Calculations on BaMnIn2I6 (space group R3, rhombohedral) with r2SCAN+U+rVV10 yield an electrons per atom (filled shells, Ba 5p) of 6.0, a band centre from the valence band top (filled shells, Ba 5p) of -13.04 eV, an electrons per atom (filled shells, Mn 3d) of 5.2, a band centre from the valence band top (filled shells, Mn 3d) of -4.32 eV, an electrons per atom (filled shells, In 5s) of 2.0 and a band centre from the valence band top (filled shells, In 5s) of -2.66 eV.
Calculations on Sr5Ca4Mg (space group P4/mmm) with r2SCAN yield a field gradient Vzz (Mg) of 0.07 ×10²¹ V/m², a field gradient's asymmetry (Mg) of 0.00, a quadrupole coupling size (Mg) of 0.329 MHz and a highest NQR line (Mg) of 0.099 MHz.
Calculations on Y3GaAl3 (space group Imm2, orthorhombic) with r2SCAN yield a mean Bader charge (Y) of 1.41 e, a mean Bader charge (Ga) of -1.99 e and a mean Bader charge (Al) of -0.75 e.
With r2SCAN, we obtain for TiPd (space group P4/mmm) a width of hyperbolic range of 0.00 eV and a mean interband ε2 from 800 to 2500 nm of 35.
With r2SCAN+rVV10 shifted to the HSE06 gap, we obtain for C13H10BrNO (space group P-1, triclinic) a refractive index at long wavelengths of 1.86, an electronic permittivity of 3.47, a refractive index at 589 nm of 1.93, a birefringence at long wavelengths of 0.473, a birefringence at 589 nm of 0.555 and a Abbe number of 17.
Calculations on Y3AlSe2 (space group Immm, orthorhombic) with r2SCAN+rVV10 yield a bulk modulus of 71 GPa.
With r2SCAN, we obtain for EuIrIn4 (space group Cmcm, orthorhombic) an electrons per atom (filled shells, Eu 5d) of 1.8, a band centre from the Fermi level (filled shells, Eu 5d) of -2.63 eV, an electrons per atom (filled shells, Eu 4f) of 6.8, a band centre from the Fermi level (filled shells, Eu 4f) of -0.34 eV, an electrons per atom (filled shells, Ir 5d) of 8.2 and a band centre from the Fermi level (filled shells, Ir 5d) of -2.31 eV.
Calculations on V6IrAu (space group Pm-3, cubic) with r2SCAN yield a sizes of spin moments (with spin-orbit coupling, V) of 0.45 μB.